Task: estimate the r2SCAN+rVV10 result for SiHCl3 over fluorinated c-In2O3(111) (bixbyite, 3.4 F_br per nm²) (not dissociated, surface concentration 0.56E14 cm-2) (remark: at best metastable, as a reacted form is lower in r2SCAN+rVV10).
Answer: net Bader charge of the adsorbate 0.22 e and adsorption-induced vacuum level shift 0.27 eV

Task: estimate the r2SCAN+rVV10 result for a surface N atom (bonded to 4 Ta, and to Zr of the adsorbate; 0.2 Å above the adsorbate-free surface's top heavy atom) beside intact adsorbed Zr(NEtMe)4 on TaN(100) (cubic, clean, distorted) (0.65 nm⁻² coverage) (remark: the thin slab distorts; the surface is metastable, as it has a lower form).
Answer: shortest N-Ta bond distance 2.10 angstrom, longest N-Ta bond distance 2.43 angstrom and N–Zr bond length to the adsorbate 2.09 angstrom

Task: estimate the DFT-r2SCAN result for an Ta atom dissolved interstitially in amorphous Ru50Ti50 (initial guess: largest voids, structure relaxed, mean across sites) (remark: not checked against measurements; a learned potential made the glass).
Answer: dissolution energy relative to bulk Ta 0.68 eV and insertion energy at the transition state of the easiest hop, with respect to bulk Ta 1.80 eV

Q: What does r2SCAN+rVV10 give for the etch step (*O)3SiF + HF(g) + NH3(g) → (*O)2SiF2 + *OH + NH3(g) (HF breaking the Si-O back bond, with NH3 as the proton's relay) on a-SiO2 (1.4 free OH nm⁻²) (at the Si atom initially bonded to one F (1.58 Å) and three O (1.63, 1.63, 1.65 Å), 1.65 Å bond cleaved, 1.45 nm² surface cell) (remark: one patch of a glass that a learned potential made; one site of one small amorphous model; the saddle covers only a later part of the step; the surface is metastable, as it has a lower form; charges from the smooth valence density)?
A: The Bader charge of the reacting Si atom at the transition state is 3.25 e, the Bader charge of the reacting O atom at the transition state is -1.52 e, the Bader charge of the reacting F atom at the transition state is -0.86 e and the Bader charge of the reacting N atom at the transition state is -1.34 e.

Q: What does DFT-r2SCAN give for Mg on Ga's site next to N on As's site in zinc-blende GaAs [F-43m] (charge -1, C3v symmetry, local vibrational mode: the 2nd highest of 3, mainly a stretch of Mg-N)?
A: The harmonic ¹⁴N → ¹⁵N isotope shift for the defect N atom is -13.5 cm⁻¹ and the harmonic isotopic frequency shift on replacing ²⁴Mg with ²⁶Mg at the defect's Mg site is -2.5 cm⁻¹.

Q: What does r2SCAN with semicore states give for a Zn atom (bonded to 4 O at 1.92 to 2.04 Å) in amorphous In-Ga-Zn oxide (In:Ga:Zn = 1:3:6) (defect-free, quenched sample 5) (remark: such values missed their lab check; a learned potential made the glass)?
A: The nuclear quadrupole coupling constant C_Q of ⁶⁷Zn is 22.1 MHz.

Task: estimate the DFT-r2SCAN result for C on As's site next to a vacancy of As in zinc-blende AlAs [F-43m] (charge 0, Cs symmetry, local vibrational mode: the 8th highest of 11 found about its light atoms, mostly of atoms other than the defect's C, in a phonon gap) (remark: the defect has a further local mode, which wasn't calculated).
Answer: proportion of the vibrational mode's kinetic energy carried by an Al neighbour 2.04 Å away from the C of the defect (greatest share of 3 such neighbours) 0.27, KE(Al)/KE(mode) for Al at 2.04 Å from defect C (2nd highest ratio of 3 such atoms) 0.20, mode kinetic energy fraction on Al at 2.04 Å from the defect C atom (3rd highest value among 3 such neighbors) 0.19 and squared amplitude of the normalised mass-weighted eigenvector on one Al atom at a distance of 1.96 Å from the defect C 0.03

Task: estimate the transition-state theory on r2SCAN+rVV10 result for the reaction Si-H* + Mg(EtCp)2 → Si-Mg(EtCp)* + EtCpH (ligand exchange on a hydrogen-ended surface) on H-saturated Si(100)-2×1 (two H per dimer, one on each Si) (simulation cell of area 1.18 nm²) (remark: not checked against measurements).
Answer: log_10 k(100 °C) for barrier crossing by the adsorbed reactant (k in s⁻¹) -4.2, log_10 k(200 °C) for barrier crossing by the adsorbed reactant (k in s⁻¹) -0.6, log_10 k(300 °C) for barrier crossing by the adsorbed reactant (k in s⁻¹) 1.8 and log_10 k(400 °C) for barrier crossing by the adsorbed reactant (k in s⁻¹) 3.4

Q: What does DFT-r2SCAN give for C diffusion along the Σ5 (001) twist grain boundary in bcc Mo (remark: this method missed its lab check)?
A: The segregation energy relative to the most stable site in bulk Mo (negative = favourable) is -2.97 eV.

Q: What does DFT-PBEsol give for O_i at the 52.2° Σ75 (3 -4 0)/(2 -11 10) asymmetric GB in NiAl (CsCl type) (ML-potential energy ranking 17 of 141 (1 = lowest energy), solute loading 0.81 atoms per nm²) (remark: not checked against measurements; counted from an added atom in the bulk, though it's lower there on a host's site; may depend on the cell's size)?
A: The segregation energy from an interstitial site in bulk NiAl (negative if bound) is -1.28 eV.

Q: What does DFT-HSE06 give for interstitial O near the interface of amorphous Al2O3 on amorphous SiO2 (4.7 Å into the amorphous Al2O3 from interface 1, bonded to 2 Al + 1 O at charge +1, bonded to 3 Al at charge -2) (remark: one site in one model; a metastable level; includes a wider rearrangement of the stack; the defect moves or rebonds away from this site; not converged with the cell's size; its depth differs with its charge; this method missed its lab check; includes rebonding)?
A: The vertical transition level relative to the a-Al2O3 valence band maximum, q = -1 → -2 is 3.47 eV, the relaxation energy after the vertical transition from charge -1 to -2 is 2.05 eV and the configuration coordinate displacement ΔQ for the -1/-2 transition is 3.4 amu^½ Å.

Task: estimate the r2SCAN+rVV10 result for a free-standing (010) film of 5 cation layers cut from antipolar orthorhombic (Pbca) HfO2 (indexed on a 10.0 × 5.2 × 5.0 Å cell, bare) (remark: not checked against measurements; it may have no barrier to the lower form; only metastable).
Answer: surface formation energy (mean of both faces) 2.23 J m-2, energy above the bulk monoclinic (P21/c) polymorph 724.6 meV per cation, ΔE above the lowest-energy configuration found for the same film 59 meV per cation and absolute value of the vacuum-level discontinuity across the film 0.00 eV

Task: estimate the DFT-PBEsol result for Bi/K co-doped perovskite BaTiO3 (1 Bi_Ba + 1 K_Ba per 8 f.u.) (space group Cm, lowest-energy configuration sampled, fully relaxed at zero pressure) (remark: not checked against measurements; functionals give different space groups).
Answer: theoretical E_g 1.83 eV

Q: What does DD-PBE0 give for vacant O site in amorphous In–Hf–Zn oxide (In:Hf:Zn = 3:1:2) (E_F at the CBM, referenced to ½O2) (remark: a learned potential made the glass; not checked against measurements; some of its traps are shallow in r2SCAN, and may ionise in a larger cell; at some sites another trap is over 1 eV lower)?
A: The site-to-site standard deviation of the formation energy in charge state 0 is 0.73 eV.

Q: What does PBEsol on HSE06 geometries give for a substitutional Sr impurity at the Ga site in beta-Ga2O3 (charge 0, spin 1/2, on the Ga site with 6 O at a mean 2.00 Å, about C1 symmetry, nucleus: Ga with 6 O at 1.93 to 2.06 Å, 4.1 Å from the atom with the most spin) (remark: a lower, rearranged state exists; the isotropic part lacks core polarization)?
A: The gallium-69 contact hyperfine constant is -22.5 MHz and the b(⁶⁹Ga) (axial hf term, A∥ = a + 2b) is 1.98 MHz.

Task: estimate the DFT-r2SCAN result for In on Si's site near the interface of pseudomorphic Si0.75Ge0.25 on Si(001) (2.1 Å deep in Si0.75Ge0.25, measured from interface 1, 4-fold coordinated by Si) (remark: one site in one model; shallow levels aren't counted).
Answer: equilibrium defect charge state across the full band gap of Si0.75Ge0.25 -1 e

Q: What does r2SCAN+rVV10//rev-vdW-DF2 give for the reaction CH2CHCH2* → CH2CHCH* + H* on Al-terminated Ni2Al3(10-11) (remark: the same calculation in rev-vdW-DF2 missed its lab check)?
A: The activation energy from the adsorbed reactant is 1.40 eV.

Task: estimate the r2SCAN+rVV10 result for an O vacancy near the interface of amorphous SiO2 on monolayer MoS2 (7.3 Å into the amorphous SiO2 from interface 2, at a site bonded to 2 Si) (remark: one site in one model; a metastable level in HSE06; not converged with the cell's size; the same calculation in HSE06 missed its lab check).
Answer: ε(+2/+1) − E_VBM (monolayer MoS2) 1.05 eV

Task: estimate the r2SCAN ΔSCF on r2SCAN+rVV10 geometries result for a surface O atom (bonded to H and 2 Al, and to Al of the adsorbate; donating an H bond to O; 0.2 Å above the adsorbate-free surface's top heavy atom) beside the adsorbed product of the step O-H* + AlMe3 → O-AlMe2* + CH4 on surface-hydroxylated (0001) α-Al2O3 (areal density of bridging OH = 15.3 nm⁻²) (0.73 nm⁻² coverage) (remark: its lab check passed, but had no case like this; the product may have lower forms).
Answer: BE(O 1s) relative to E_vac of the surface prior to adsorption (single-line experimental calibration) 536.73 eV, XPS chemical shift of O 1s from the substrate component 2.49 eV, O 1s core-level shift excluding final-state screening, relative to the same line of the substrate 1.85 eV and O 1s final-state shift vs. the substrate line 0.64 eV

Task: estimate the harmonic transition-state theory on optB88-vdW//rev-vdW-DF2 result for Hf(NH2)I3(ad) → Hf(HI)(NH)I2(ad) on HfN(100) (Hf/N-terminated) (remark: the same calculation in rev-vdW-DF2 missed its lab check on barriers).
Answer: log10 of the forward rate constant in s⁻¹ at 200 °C -14.0, log10 of the forward rate constant in s⁻¹ at 300 °C -9.0, log10 of the forward rate constant in s⁻¹ at 400 °C -5.5 and 300 °C reverse rate constant, log10(k/s⁻¹) 8.7

Q: What does BEEF-vdW on rescaled rev-vdW-DF2 geometries give for W in place of one Si atom 5.1 Å below the Si/Ti-terminated Ti5Si3(0001) surface (remark: the same calculation in rev-vdW-DF2 missed its lab check on pure metals; run without spin, though it may be magnetic)?
A: The reaction energy ΔE for host + W(s) → W-substituted host + Si(s) is 3.24 eV.

Q: What does PBEsol ΔSCF on r2SCAN+rVV10 geometries give for a surface Ga atom (bonded to 3 N, and to O of the adsorbate; 0.1 Å below the adsorbate-free surface's top heavy atom) beside intact adsorbed H2O2 on bare, unpassivated (10-10) GaN (1.01 nm⁻² coverage) (remark: its lab check passed, but had no case like this; at best metastable, as a reacted form is lower)?
A: The XPS chemical shift of Ga 2p3/2 from the substrate component is 0.44 eV.

Q: What does detailed balance with unit sticking on rev-vdW-DF2 give for atomic F adsorbed on Al-terminated D023-ZrAl3(110) (remark: this method missed its lab check on binding energies)?
A: The log10 k_des (s⁻¹) at 200 °C is -46.5, the log10 k_des (s⁻¹) at 300 °C is -35.8 and the log10 k_des (s⁻¹) at 400 °C is -28.3.

Q: What does rev-vdW-DF2 give for Cu* on Al-terminated θ-CuAl2(001) with 6.8 I* per nm² (A = 1.46 nm²) (remark: the surface itself rearranges; an adsorbed atom has sunk below the surface; an adsorbed state may be short-lived)?
A: The net Bader charge of the adsorbate is -1.47 e, the ΔΦ (after minus before adsorption) is -0.07 eV and the ω_max of the adsorbate (harmonic) is 193 cm⁻¹.

Task: estimate the DFT-r2SCAN result for H grain boundary diffusion along the Σ9 (221)[1-10] symmetric tilt boundary in fcc Ir (remark: this method missed its lab check).
Answer: Arrhenius activation energy for diffusion along [1-10], including any point-defect formation term 0.20 eV, Arrhenius activation energy for diffusion along [11-4], including any point-defect formation term 0.94 eV, activation energy difference relative to bulk diffusion, along the easiest direction -0.11 eV and E_a,gb(min) − E_a,bulk + ΔE_seg -0.98 eV

Q: What does HSE06-D3(BJ)//r2SCAN+rVV10 give for the ligand transfer F* + HfCl4 → Cl* + HfFCl3, which hands Cl to a top Zn atom (originally bonded to 4 F and 1 O) on fluorinated wurtzite ZnO(10-10), with 11.9 F per nm² (1.34 nm² cell) (remark: not checked against measurements; the surface is metastable, as it has a lower form)?
A: The E(most strongly bound state found) − E(separated reactants) is -2.59 eV and the energy change from the most tightly bound state found to the separated products is 1.82 eV.

Q: What does HSE06 on r2SCAN geometries give for an excess Co atom in BPSG with B:P:Si = 3:2:14 (charge state q = 0, lowest-energy site per supercell, averaged over supercells) (remark: not checked against measurements; the glass is a bond-switching model)?
A: The dissolution energy with respect to a free Co atom is -2.01 eV.

Task: estimate the r2SCAN on PBEsol geometries result for Ti36Si24N40 in amorphous form (quenched from the melt) (remark: not fully relaxed; a learned potential made the glass).
Answer: approximate titanium share of the summed partial densities of states at the Fermi energy 87 %, approximate silicon share of the summed partial densities of states at the Fermi energy 6 % and approximate nitrogen share of the summed partial densities of states at the Fermi energy 7 %

Task: estimate the rev-vdW-DF2 result for the reaction Ru(C6H6)(chd)* → Ru(C6H6)* + chd* on Al-terminated RuAl(100) precovered with 16.1 H per nm² (1.61 nm² cell, chd: 1,3-cyclohexadiene) (remark: this method missed its lab check on clean surfaces' barriers; only an estimate, as no saddle converged).
Answer: activation energy from the adsorbed reactant 3.03 eV and transition-state level on the energy profile, with the gas-phase reactant as zero 1.31 eV

Task: estimate the DFT-HSE06 result for interstitial W in zinc-blende SiGe [F-43m] (an ordered alloy, charge +1, spin 1/2, about C3v symmetry, nucleus: Si with 4 Ge at 2.39 to 2.41 Å, 4.6 Å from the atom with the most spin, mean of 6 alike) (remark: sensitive to the k-mesh; the isotropic part lacks core polarization).
Answer: ²⁹Si a_iso 4.40 MHz and anisotropic HF interaction constant b for ²⁹Si (defined by A∥ = a + 2b) 0.28 MHz

Q: What does DFT-r2SCAN give for MoSi2 (C11b), (114)[1-10] symmetric tilt GB, Sb on Si site (Si substitutional site, 3.0 Å off the boundary plane, 1 solute/0.81 nm²) (remark: not checked against measurements)?
A: The E_seg relative to a substitutional site in bulk MoSi2 (negative if bound) is -0.18 eV.

Q: What does r2SCAN ΔSCF give for C on O's site next to Mg on Hf's site in HfZrO4 [Pc] (polar orthorhombic phase, Hf and Zr in alternate (001) planes, charge -2, on the O site with 2 Hf at 2.04 to 2.14 Å and 1 Zr at 2.17 Å, atom: C with 1 O at 1.53 Å, 2 Zr at 2.13 to 2.47 Å, 1 Hf at 2.18 Å and 1 Mg at 2.21 Å, part of the defect) (remark: such values missed their lab check)?
A: The C 1s core-level binding energy shift relative to substitutional C on the O site in charge state -2 is 2.17 eV, the initial-state contribution to the C 1s core-level shift relative to substitutional C on the O site in charge state -2 is 2.01 eV and the final-state screening term in ΔE_B(C 1s) relative to C_O(q = -2) is 0.16 eV.